crystal  symmetry  case  theory  remark  mean electron effective mass [m_e]
WMoS2Te2  No. 8  -  r2SCAN+D3(BJ)  -  0.54
Ge2Sb4Se3Te5  Cm  sheet, 1 layer  r2SCAN+rVV10  -  0.14
InGaSe2  No. 8  -  vdW-DF2  -  0.07
Ba4SnPbO8  No. 65  -  GGA-PBEsol  -  0.43
In3P2As  Imm2  -  PW91  doubtful: the gap is so narrow that the bands may be inverted  0.02
MoSSe  No. 186  isolated sheet, 2 layers  DFT-LDA  doubtful  0.54
CsRbAu2Se2  No. 38  -  GGA-PBE  -  0.52
Ge3SnSi2N8  No. 6  -  GGA-PBEsol  -  0.30